{"formula": "ordered FrBr0.8I0.2", "sg": "Immm", "case": "(100) slab, 5.2 Å film", "xc": "PBEsol", "surface energy σ [J m-2]": 0.14}
{"formula": "TiMnFe2Ir2Al2", "sg": "P-4m2", "case": "Ga on the Fe site, 1 in 8", "xc": "PBEsol", "cell length a [Å]": 4.163, "lattice constant c [Å]": 5.918, "average distance from the dopant site to its 14 nearest neighbors [Å]": 2.753, "change in average atomic volume [%]": 1.476}
{"formula": "Cu4Si", "sg": "I4/m", "xc": "rev-vdW-DF2", "calculated electronic band gap [eV]": 0.00}
{"formula": "FeCr2O4", "sg": "Cmcm", "case": "neutral Cr-on-Fe antisite, 42-atom cell", "xc": "HSE06", "calculated highest occupied to lowest unoccupied eigenvalue gap [eV]": 2.654, "total spin magnetic moment of the cell [μB]": 0.000, "largest local spin magnetic moment μ_spin [μB]": 3.560}
{"formula": "lithium monophosphide", "sg": "P21/c", "case": "(010) slab, 12.3 Å film", "xc": "HSEsol", "remark": "doubtful: it includes the strain energy of another functional's geometry", "surface energy σ [J m-2]": 0.93}
{"formula": "ordered Cu2Te0.5Se2.5", "sg": "Pmmn", "case": "S on the Se site (next to 4 Cu), 1 in 20", "xc": "PBEsol", "mean density of states in a window of roughly ±0.4 eV centred on EF [states/eV per atom]": 0.552}
{"formula": "hexagonal WO3", "sg": "P6/mmm", "case": "Ag substituting for W, 1 in 6", "xc": "r2SCAN+rVV10", "remark": "doubtful: the moment doesn't fit the electron count, so bands are partly filled on this k-mesh", "total spin magnetic moment of the cell [μB]": 1.222, "largest local spin magnetic moment μ_spin [μB]": 0.118}
{"formula": "V3W", "sg": "P4/mmm", "xc": "r2SCAN", "mean density of states in a window of roughly ±0.4 eV centred on EF [states/eV per atom]": 1.302}
{"formula": "GaO", "sg": "P41212", "case": "(001) surface, 9.0 Å film", "xc": "r2SCAN", "surface energy σ [J m-2]": 1.77}
{"formula": "Ni5GeSi", "sg": "P4/mmm", "case": "In substituting for Ge, 1 in 4", "xc": "PBEsol", "energy of substitution [eV]": 1.08}
{"formula": "TiMo5Pt2", "sg": "P-4m2", "xc": "MS1", "mean density of states in a window of roughly ±0.4 eV centred on EF [states/eV per atom]": 0.978}
{"formula": "ordered Hf0.5Zr0.5S1.5Se0.5", "sg": "C2/m", "case": "two-dimensional (2D) nanosheet, 3 layers", "xc": "LDA", "calculated electronic band gap [eV]": 0.56}